{"formula": "zinc-blende Si0.5Ge0.5", "xc": "AM05", "average volume per atom [A^3/atom]": 22}
{"formula": "(11-20)-oriented In1 O3 Sc1 surface", "sg": "R3c, no. 161", "case": "8.1 Å film", "xc": "HSE03", "computed VBM–CBM gap [eV]": 3.2}
{"formula": "GeSi3O8", "sg": "Cmmm", "case": "N substituting for O (site 1 of 3), 1 in 16", "xc": "mBJ", "remark": "doubtful", "computed largest gap near E_F [eV]": 3.679}
{"formula": "Sn2TiSiO8", "sg": "Immm", "xc": "MS2", "directional harmonic mean hole mass ⟨1/m_h*⟩⁻¹ [m_e]": 1.591}
{"formula": "Ga1 Nb1 O4", "sg": "Pmc21, no. 26", "case": "neutral Ga vacancy, 24-atom cell", "xc": "DFT-PBEsol", "total spin magnetic moment of the cell [μB]": 0.999, "largest local spin magnetic moment μ_spin [μB]": 0.508}
{"formula": "BN", "case": "sheet", "xc": "DFT-PBE", "E_vac − E_CBM [eV]": 1.2}
{"formula": "Al1 In1 N4 Sc1 Y1", "sg": "P2/m, no. 10", "xc": "revPBE", "remark": "doubtful", "conduction-band effective mass [m_e]": 0.50}
{"formula": "C6 Si5 Sn1", "sg": "P3m1, no. 156", "case": "neutral Si vacancy (site 2 of 5), 36-atom cell, from the pure elements", "xc": "PET-OMat-S (machine-learned potential)", "formation energy E_f [eV]": 6.9}
{"formula": "Ga1 In1 O4 Zn1", "sg": "R3m, no. 160", "case": "neutral F interstitial, 28-atom cell", "xc": "PBEsol+U", "remark": "doubtful", "total spin magnetic moment of the cell [μB]": 0.001, "largest local spin magnetic moment μ_spin [μB]": 0.001}
{"formula": "Si6SnC5", "sg": "P31m", "xc": "GLLB-SC", "directional harmonic mean hole mass ⟨1/m_h*⟩⁻¹ [m_e]": 0.518}
{"formula": "O2 Te1 Y2", "sg": "I4/mmm, no. 139", "xc": "DFT-PBEsol", "average volume per atom [A^3/atom]": 19}
{"formula": "Nb1 O6 Sr2 Ti1", "sg": "P4/mmm, no. 123", "case": "neutral O vacancy (next to 2 Ti), 30-atom cell", "xc": "r2SCAN+D3(BJ)-ATM", "DOS within ~0.4 eV of E_F [states/eV per atom]": 0.299}